Simulation summary

compound; space group; functional; result
YIrGa5; P4/mmm, no. 123; r²SCAN; states at Fermi level with spin-orbit coupling 0.25 per eV per atom
half-Heusler GdAuPb; -; r²SCAN; states at Fermi level with spin-orbit coupling 0.06 per eV per atom
NiAu3Zn6; P2_1/m, no. 11; r²SCAN; states at Fermi level with spin-orbit coupling 0.30 per eV per atom
PdCu3Au3; R-3, no. 148; r²SCAN; states at Fermi level with spin-orbit coupling 0.30 per eV per atom
Ba2Ge2Bi; Cmmm, no. 65; r2SCAN+rVV10; states at Fermi level with spin-orbit coupling 0.42 per eV per atom
Y3NiIr2Al3; P-62m, no. 189; r²SCAN; "states at Fermi level with spin-orbit coupling 0.60 per eV per atom; cohesive energy with spin-orbit coupling 5.32 eV/atom"
Y2ScPt2; P4/mbm, no. 127; r²SCAN; "states at Fermi level with spin-orbit coupling 0.58 per eV per atom; cohesive energy with spin-orbit coupling 5.60 eV/atom"
Rh5PtGa6; Immm, no. 71; r²SCAN; states at Fermi level with spin-orbit coupling 0.29 per eV per atom
Ba2Ag4Bi3Sb; P-4m2, no. 115; r2SCAN+rVV10; states at Fermi level with spin-orbit coupling 0.33 per eV per atom
Ca3MgAu2; Immm, no. 71; r²SCAN; states at Fermi level with spin-orbit coupling 0.58 per eV per atom
Zr6Ru5Ir; Immm, no. 71; r²SCAN; "states at Fermi level with spin-orbit coupling 0.40 per eV per atom; cohesive energy with spin-orbit coupling 6.61 eV/atom"
LaTa6Sn6; P6/mmm, no. 191; r²SCAN; states at Fermi level with spin-orbit coupling 0.21 per eV per atom
Co3Ir; I4/mmm, no. 139; r²SCAN; "states at Fermi level with spin-orbit coupling 0.75 per eV per atom; cohesive energy with spin-orbit coupling 5.05 eV/atom"
CaPd9Bi2; P4/mmm, no. 123; r²SCAN; states at Fermi level with spin-orbit coupling 0.28 per eV per atom
Ba2Rh3AgBi4; P-4m2, no. 115; r2SCAN+rVV10; states at Fermi level with spin-orbit coupling 0.65 per eV per atom
Pd6SbTe2; I4mm, no. 107; r²SCAN; states at Fermi level with spin-orbit coupling 0.46 per eV per atom
RhSn2; I4/mcm, no. 140; r²SCAN; states at Fermi level with spin-orbit coupling 0.39 per eV per atom
L12 Pt3Cd; -; r²SCAN; states at Fermi level with spin-orbit coupling 0.88 per eV per atom
In2BiTe; Cmcm, no. 63; r2SCAN+rVV10; states at Fermi level with spin-orbit coupling 0.28 per eV per atom
GdSbS; P4/nmm, no. 129; r²SCAN; states at Fermi level with spin-orbit coupling 0.09 per eV per atom
Ta5AlP2; I4/mcm, no. 140; r²SCAN; "states at Fermi level with spin-orbit coupling 0.44 per eV per atom; cohesive energy with spin-orbit coupling 6.67 eV/atom"
Y11Mg9Pt4; Cmmm, no. 65; r²SCAN; "states at Fermi level with spin-orbit coupling 0.86 per eV per atom; cohesive energy with spin-orbit coupling 3.93 eV/atom"
Hf2GeSi; P21/m; r²SCAN; states at Fermi level with spin-orbit coupling 0.15 per eV per atom
Ni2CuSn; Fm-3m; r²SCAN; states at Fermi level with spin-orbit coupling 0.51 per eV per atom